| compound | symmetry | case | theory | remark | energy of formation [eV] |
|---|---|---|---|---|---|
| Ta4N5 | I4/m | neutral N vacancy (5-fold site), 36-atom cell, Ta-rich | DFT-r2SCAN | - | 0.60 |
| WMoS$_3$Se | P3m1 | neutral Se-on-S antisite defect (site 3 of 3), 24-atom cell, from the pure elements | DFT-PBE | doubtful: it includes the strain energy of another functional's geometry | 0.44 |
| ScInAl2N4 | P3m1 | neutral Sc vacancy, 32-atom cell, from the pure elements | DFT-PBEsol | doubtful: it includes the strain energy of another functional's geometry | 9.90 |
| SrCuP | P63/mmc | neutral P vacancy, 24-atom cell, from the pure elements | DFT-PBE | doubtful: it includes the strain energy of another functional's geometry | 3.60 |
| CdZnC$_4$N$_4$S$_4$ | I$\bar{4}$ | neutral C-site vacancy, 28-atom cell, from the pure elements | MACE-MPA-0 (machine-learned potential) | doubtful: it relaxed to a cell whose proportions differ from the given one's by over 8% | 1.63 |
| AlGa$_2$As$_3$ | I$\bar{4}$m2 | neutral Al-on-Ga antisite defect, 54-atom cell, from the pure elements | DFT-PBE | - | -0.28 |
| Ba2SrTi3O9 | P4mm | neutral O vacancy (site 6 of 6), 30-atom cell, from the pure elements | MACE-MPA-0 (machine-learned potential) | - | 4.91 |
| Ge$_7$Si | R3 | neutral Si-site vacancy, 32-atom cell, Si-rich | DFT-PBEsol | doubtful: it includes the strain energy of another functional's geometry | 0.47 |